First-principles data

Crystal; Space group; Theory; Result; measured
TiTaO4; I-4m2; MACE-MPA-0 (machine-learned potential); C44 34.09 GPa; -
tetragonal Ni3AuIn2; I4mm, #107; MACE-MPA-0 (machine-learned potential); "C44 9.75 GPa; ν_H 0.406; longitudinal wave velocity of the polycrystalline aggregate 3.428 km/s; transverse wave speed c_T in a polycrystalline solid 1.361 km/s; Debye characteristic temperature from elastic data 180.6 K"; -
Zr2NbC2N; P-3m1; PET-OMAD-S (machine-learned potential); "C44 182.9 GPa; ν_H 0.238; longitudinal wave velocity of the polycrystalline aggregate 7.795 km/s; transverse wave speed c_T in a polycrystalline solid 4.573 km/s; Debye characteristic temperature from elastic data 662.7 K"; -
tetragonal MnFe2Co; P4mm, #99; MEAM (force field); "C44 112.4 GPa; ν_H 0.338; longitudinal wave velocity of the polycrystalline aggregate 5.723 km/s; transverse wave speed c_T in a polycrystalline solid 2.829 km/s; Debye characteristic temperature from elastic data 417.3 K"; -
LaSiGeTaO8; I-4m2; SevenNet-l3i5 (machine-learned potential); "C44 6.68 GPa; max. Γ phonon freq. (computed cell) 850.6 cm-1; excess enthalpy over a mechanical mixture of I-4m2 LaSi2TaO8 and I-4m2 LaGe2TaO8 10.67 meV per atom; ν_H 0.405"; -
rhombohedral copper aluminum ditelluride (CuAlTe2); R-3m, #166; SevenNet-l3i5 (machine-learned potential); "C44 14.83 GPa; ν_H 0.332; longitudinal wave velocity of the polycrystalline aggregate 3.724 km/s; transverse wave speed c_T in a polycrystalline solid 1.869 km/s; Debye characteristic temperature from elastic data 221.3 K"; CuAlTe2 (chalcopyrite, I-42d): Debye temperature = 303 K
trigonal Sn2GeSeTe2; P3m1, #156; PET-MAD-S 1.6 (machine-learned potential); "C44 26.16 GPa; ν_H 0.230"; -
trigonal Cd2STe; P3m1, #156; PBE; "C44 11.60 GPa; ν_H 0.351; longitudinal wave velocity of the polycrystalline aggregate 3.400 km/s; transverse wave speed c_T in a polycrystalline solid 1.630 km/s; Debye characteristic temperature from elastic data 173.9 K"; -
Hf3Ta2WN6; P-6; SevenNet-0 (machine-learned potential); "C44 64.98 GPa; max. Γ phonon freq. (computed cell) 602.1 cm-1; excess enthalpy over a mechanical mixture of P3 HfWN2 and P3 HfTaN2 19.08 meV per atom; ν_H 0.387; longitudinal wave velocity of the polycrystalline aggregate 4.971 km/s; transverse wave speed c_T in a polycrystalline solid 2.133 km/s"; -
rhombohedral Ti2Si3C5; R3m, #160; PET-MAD-S 1.6+D3(BJ) (machine-learned potential); "C44 72.38 GPa; ν_H 0.259"; -
ilmenite-type lithium tantalate; R-3, #148; vdW-DF2; "C44 10.26 GPa; ν_H 0.345; longitudinal wave velocity of the polycrystalline aggregate 4.275 km/s; transverse wave speed c_T in a polycrystalline solid 2.079 km/s; Debye characteristic temperature from elastic data 303.9 K"; "LiTaO3 (R3c): longitudinal speed of sound = 6.19 km/s, transverse speed of sound = 3.6 km/s, Debye temperature = 452 K (single crystal, diffraction); LiTaO3 (trigonal, R3c): Poisson's ratio = 0.207 (298 K, Hill average of single-crystal elastic constants)"
rhombohedral ScGaIn2O6; R3, #146; LDA; "C44 72.54 GPa; max. Γ phonon freq. (computed cell) 636.1 cm-1; ν_H 0.329; longitudinal wave velocity of the polycrystalline aggregate 6.767 km/s; transverse wave speed c_T in a polycrystalline solid 3.419 km/s; Debye characteristic temperature from elastic data 508.5 K"; -
Co3Ni; P4/mmm; MEAM (force field); "C44 103.1 GPa; ν_H 0.308; longitudinal wave velocity of the polycrystalline aggregate 5.973 km/s; transverse wave speed c_T in a polycrystalline solid 3.148 km/s; Debye characteristic temperature from elastic data 470.8 K"; -
trigonal Hf2SSe2Te; P3m1, #156; PBE+D3(BJ); "C44 13.91 GPa; ν_H 0.206"; -
rhombohedral Pb4SnSe4Te; R3m, #160; SevenNet-0 (machine-learned potential); "C44 31.30 GPa; ν_H 0.302"; -
rhombohedral Li4Cl3Br; R-3m, #166; PET-OMat-S (machine-learned potential); "C44 17.07 GPa; ν_H 0.237; longitudinal wave velocity of the polycrystalline aggregate 4.694 km/s; transverse wave speed c_T in a polycrystalline solid 2.756 km/s; Debye characteristic temperature from elastic data 347.2 K"; -